DFT results

Formula; Space group; System; Method; Remark; Result; measured
alpha-ditantalum carbide; P3̄m1; F_C, 1 out of 9; DFT-PBE; -; DOS near E_F (about ±0.4 eV) 0.381 states/eV per atom; -
trigonal MnS₂Zn; P3m1; (112̄0) facet, film thickness 5.8 Å; DFT-r2SCAN; not the ground state; calculated band-gap energy 1.53 eV; -
monoclinic AgAlCl₄ (silver tetrachloroaluminate); C2/m; two-dimensional structure, 2-layer slab; PBE+D3(BJ); -; calculated min. direct gap 3.219 eV; -
trigonal Pd₄Se₃Te₅; P3m1; -; DFT-PBEsol; -; "DOS near E_F (about ±0.4 eV) 0.454 states/eV per atom; mixing enthalpy with respect to P3̄m1 PdTe₂ and P3̄m1 PdSe₂ 2.712 meV atom⁻¹"; -
monoclinic Hf₂Se₆Zr; C2/m; two-dimensional structure, layer number N = 1; PBE0@PBE; -; calculated min. direct gap 2.134 eV; -
rhombohedral CNZr₃; R3c; O_C, 1 out of 6; r²SCAN+D3(BJ)-ATM; -; substitution energy -4.20 eV; -
rhombohedral Ge₂SiTe₂Zn; R3m; two-dimensional structure, layer number N = 1; PBE+D3(BJ); -; energy of cleavage 0.62 J/m²; -
orthorhombic Ba₂Sn; Pnma; (010) facet, film thickness 11.1 Å; MACE-MPA-0 (machine-learned potential); -; surface energy per unit area 0.39 J/m²; -
TiNbC2; R-3m; -; LAK; -; DOS near E_F (about ±0.4 eV) 0.298 states/eV per atom; -
tetragonal Co₃Nb₂Ta; P4/mmm; Zr_Nb, 1 out of 8; DFT-PBEsol; -; "DOS near E_F (about ±0.4 eV) 1.111 states/eV per atom; spin polarization near E_F -1.79 %; net spin magnetisation per cell 19.49 μB; largest single-site spin moment (m_max) 1.373 μB"; -
orthorhombic Ag₂CuSn; Pmn2₁; (100) facet, film thickness 9.2 Å; PET-OMat-S (machine-learned potential); -; surface energy per unit area 0.62 J/m²; -
hcp gold; P6₃/mmc; (0001) facet, film thickness 9.6 Å; DFT-PBEsol; -; "⟨d_NN⟩ 2.865 angstrom; film thickness (nucleus to nucleus) 7.208 angstrom; shortest nearest-neighbor distance 2.865 angstrom"; -
tetragonal CuGaSe₂ (CGSe); P4̄m2; -; PET-MAD-S 1.6 (machine-learned potential); -; bulk modulus 65 GPa; CuGaSe2 (chalcopyrite, I-42d): bulk modulus = 71 GPa
trigonal As₂GaIn; P3m1; S_As (next to 1 Ga and 3 In), 1 out of 18; DFT (LDA); -; calculated energy of the lowest unoccupied state relative to the highest occupied state 0.000 eV; -
trigonal AlAsBSb; P3m1; (112̄0) facet, film thickness 5.6 Å; DFT-PBEsol; doubtful: the gap is so narrow that the bands may be crossed or inverted; calculated min. direct gap 0.429 eV; -
zinc-blende CdS; F-43m; (110) surface, 6.2 Å film; DFT (LDA); -; E_vac − E_CBM 4.47 eV; CdS (P63mc): electron affinity = 4.5 eV
orthorhombic GePt₂Si; Pmn2₁; (100) facet, film thickness 7.2 Å; DFT-PBE; doubtful: it includes the strain energy of another functional's geometry; surface energy per unit area 1.27 J/m²; -
hexagonal LiNa₃S₄; P6̄m2; (112̄0) facet, film thickness 10.8 Å; PBE+D3(BJ); -; calculated band-gap energy 1.17 eV; -
cadmium germanium diphosphide chalcopyrite; -; -; GLLB-SC; -; harmonic average of the effective mass of holes over crystal directions 0.207 m₀; -
hexagonal BaSi₂ (barium silicide); P6/mmm; (112̄0) facet, film thickness 10.2 Å; DFT-PBE; doubtful: it includes the strain energy of another functional's geometry; surface energy per unit area 0.32 J/m²; -
hexagonal FH₄P; P6₃mc; O_F, 1 out of 6; DFT-r2SCAN; -; substitution energy 1.93 eV; -
C₂WZr; -; thin (112̄0)-oriented layer, thickness ≈ 9 Å, indices referred to the ordered cell, Nb substituted for the outermost W; DFT-r2SCAN; -; DOS near E_F (about ±0.2 eV) 0.479 states/eV per atom; -
HfTi7Si8; Pm; Zr substituting for Ti (site 7 of 7), 1 in 14; DFT-PBE; -; substitution energy -0.12 eV; -
MgZnAl4S8; F-43m; -; MACE-MPA-0 (machine-learned potential); -; atomic volume 18.7 Å3/atom; -